Computed values

1. Sc2GaAlO6 (scandium gallium aluminum oxide) (Cm), lattice parameters set to In2GaAlO6 values: r2SCAN (remark: doubtful: a label or description may not fit the structure that was computed) first-shell ⟨d⟩ at the Sc site 2.101 angstrom